Simulation summary

NiAs-type ScTe
functional: vdW-DF3-opt2
mass density: 5.72 g/cm^3
decomposition energy (negative if stable): -20 meV/atom
Fermi-level density of states: 0.79 per eV per atom
observed: density = 5.65 g/cm³ (hexagonal, 298 K)

Ga2GeO5 in Pnnm
functional: r2SCAN
mass density: 4.94 g/cm^3
decomposition energy (negative if stable): 14 meV/atom
cohesive energy Ec: 4.94 eV per atom
observed: density = 4.98 g/cm³

M'-type YTaO4
functional: r2SCAN
mass density: 7.52 g/cm^3
decomposition energy (negative if stable): -65 meV/atom
cohesive energy Ec: 7.44 eV per atom
observed: YTaO4 (M' monoclinic, P2/c): density = 7.55 g/cm³ (lightly doped phosphor)

In8Se in I4/mmm
functional: HSE06+D3
mass density: 7.47 g/cm^3
decomposition energy (negative if stable): 86 meV/atom

Zr4N3 in C2/m
functional: r2SCAN
mass density: 6.97 g/cm^3
decomposition energy (negative if stable): 1 meV/atom
cohesive energy Ec: 7.01 eV per atom
Fermi-level density of states: 0.36 per eV per atom

Hf2Zr2O in C2/m
functional: PBEsol
mass density: 10.12 g/cm^3
decomposition energy (negative if stable): 32 meV/atom
Fermi-level density of states: 0.52 per eV per atom

ThB6 in Pm-3m
functional: r2SCAN
mass density: 7.11 g/cm^3
decomposition energy (negative if stable): -31 meV/atom
cohesive energy Ec: 6.68 eV per atom
Fermi-level density of states: 0.20 per eV per atom
observed: density = 6.99 g/cm³ (cubic), cohesive energy = 6.26 eV per atom (cubic, atomization energy from thermochemical data at 298 K)

SrZnO2 in Pnma
functional: r2SCAN+rVV10
mass density: 5.65 g/cm^3
decomposition energy (negative if stable): -14 meV/atom
cohesive energy Ec: 4.69 eV per atom

Sc4C2S in R-3m
functional: r2SCAN
mass density: 3.40 g/cm^3
decomposition energy (negative if stable): 9 meV/atom
cohesive energy Ec: 6.03 eV per atom
Fermi-level density of states: 0.23 per eV per atom

SrIrP in P2_13
functional: r2SCAN+rVV10
mass density: 8.18 g/cm^3
decomposition energy (negative if stable): -140 meV/atom
cohesive energy Ec: 5.45 eV per atom
Fermi-level density of states: 0.21 per eV per atom

SrBiO2Cl in Cmcm
functional: rev-vdW-DF2
mass density: 6.05 g/cm^3
decomposition energy (negative if stable): -46 meV/atom

MnFeB2 in Amm2
functional: r2SCAN
mass density: 6.62 g/cm^3
decomposition energy (negative if stable): -13 meV/atom
cohesive energy Ec: 5.46 eV per atom
Fermi-level density of states: 0.35 per eV per atom

Hg3SeS2 in Imm2
functional: r2SCAN
mass density: 7.59 g/cm^3
decomposition energy (negative if stable): 25 meV/atom
cohesive energy Ec: 1.86 eV per atom
Fermi-level density of states: 0.00 per eV per atom

Fe6CoSi in P4/mmm
functional: revTPSS
mass density: 8.08 g/cm^3
Fermi-level density of states: 0.72 per eV per atom

FeSi-type RuGe
functional: r2SCAN
mass density: 10.08 g/cm^3
decomposition energy (negative if stable): 8 meV/atom
cohesive energy Ec: 5.34 eV per atom

TiV2C in P4/nmm
functional: r2SCAN
mass density: 5.49 g/cm^3
decomposition energy (negative if stable): 29 meV/atom
cohesive energy Ec: 5.90 eV per atom
Fermi-level density of states: 0.67 per eV per atom

MnCo7 in Fm-3m
functional: r2SCAN
mass density: 8.70 g/cm^3
decomposition energy (negative if stable): 58 meV/atom
cohesive energy Ec: 4.54 eV per atom
Fermi-level density of states: 0.69 per eV per atom

LiAsO3 in C2/c
functional: r2SCAN
mass density: 3.72 g/cm^3
decomposition energy (negative if stable): 27 meV/atom
cohesive energy Ec: 4.28 eV per atom
observed: density = 3.66 g/cm³ (single crystal, pycnometry)

Sr2AlO3F in P4/nmm
functional: r2SCAN
mass density: 4.88 g/cm^3
decomposition energy (negative if stable): 17 meV/atom
cohesive energy Ec: 5.80 eV per atom

In3Te2S2 in C2/m
functional: r2SCAN
mass density: 5.89 g/cm^3
decomposition energy (negative if stable): 100 meV/atom
cohesive energy Ec: 3.02 eV per atom
Fermi-level density of states: 0.23 per eV per atom

Tl2CeSe3 in P21/m
functional: r2SCAN+rVV10
mass density: 7.11 g/cm^3
decomposition energy (negative if stable): 24 meV/atom
cohesive energy Ec: 4.02 eV per atom

Mg2Pt2Ga in Immm
functional: r2SCAN
mass density: 9.79 g/cm^3
decomposition energy (negative if stable): -1 meV/atom
cohesive energy Ec: 4.36 eV per atom
Fermi-level density of states: 0.29 per eV per atom

AsTeSe2 in P1
functional: r2SCAN
mass density: 4.08 g/cm^3
decomposition energy (negative if stable): 37 meV/atom
cohesive energy Ec: 2.61 eV per atom

Mg2ZnTe3 in Cmc2_1
functional: r2SCAN+rVV10
mass density: 4.35 g/cm^3
cohesive energy Ec: 2.99 eV per atom

AgCuCdSnSe4 in I-4
functional: r2SCAN
mass density: 5.69 g/cm^3
decomposition energy (negative if stable): 13 meV/atom
cohesive energy Ec: 3.07 eV per atom

Ba3In in P6_3/m
functional: r2SCAN
mass density: 4.51 g/cm^3
cohesive energy Ec: 2.48 eV per atom

ZnBeSi2N4 in Pc
functional: r2SCAN
mass density: 4.17 g/cm^3
decomposition energy (negative if stable): 31 meV/atom
cohesive energy Ec: 5.37 eV per atom

CuMg2GaSe4 in I-4
functional: r2SCAN
mass density: 4.32 g/cm^3
decomposition energy (negative if stable): 26 meV/atom
cohesive energy Ec: 3.53 eV per atom

Ti2ZnO in Cmcm
functional: r2SCAN
mass density: 5.87 g/cm^3
decomposition energy (negative if stable): 96 meV/atom
cohesive energy Ec: 4.88 eV per atom
Fermi-level density of states: 0.49 per eV per atom

CuAs2O6 in C2/m
functional: r2SCAN+U
mass density: 5.76 g/cm^3
decomposition energy (negative if stable): -16 meV/atom

La5Se7 in C2/m
functional: optB86b-vdW
mass density: 5.80 g/cm^3
decomposition energy (negative if stable): 51 meV/atom
Fermi-level density of states: 0.17 per eV per atom

Ti4N in Cmmm
functional: r2SCAN
mass density: 4.68 g/cm^3
decomposition energy (negative if stable): 32 meV/atom
cohesive energy Ec: 5.55 eV per atom
Fermi-level density of states: 0.51 per eV per atom